With PBEsol, we obtain for the Si(001) surface + 2 N + 2 H (model 86503f) an energy relative to the starting structure of 0.42 eV.
With r2SCAN, we obtain for HfO2: the (−111) surface of monoclinic HfO2 with 1 C, 2 F and 3 H added, structure 9307b4 an energy relative to the starting structure of -1.79 eV.